At the r2SCAN level, Ti2CuAl3 (P63/mmc) (remark: doubtful) shows an enthalpy of formation of -0.5 eV/atom.

According to r2SCAN, a thin film exposing the (10-10) face of GaSc3 (approximately 11 Å thick) has an electronic density of states near the Fermi level (within about 0.2 eV) of 1.417 states/eV per atom.

At the TM level, MoS2Te2V (Cm) shows a net magnetic moment μ of 0.1 μB per atom.

According to PET-OMat-S (machine-learned potential), Co5Cr3 (Cmmm) has an incompressibility of 216 GPa.

At the PBEsol+DMFT level, the (111) surface plane of Co3V (Pm-3m) (film 6.0 angstroms in thickness) shows a theoretical band gap of 0.0 eV.

According to PBEsol, a neutral Sr-on-Ca antisite (next to 4 Ba, 6 Ca and 2 Sr) in Ba3Sr3Ca8 (P-1) (28-atom cell, from the pure elements) has a defect formation energy of 0.0 eV.

According to HSE06, IrKSeTe (C2/m) (remark: doubtful: it includes the strain energy of another functional's geometry) has a mixing enthalpy with respect to R-3m KIrTe2 and R-3m KIrSe2 of 30.47 meV/atom.

At the LDA level, the (010) surface plane of Al6CoGa2 (Immm) (film 11.9 angstroms in thickness) shows an electronic density of states near the Fermi level (within about 0.2 eV) of 0.411 states/eV per atom.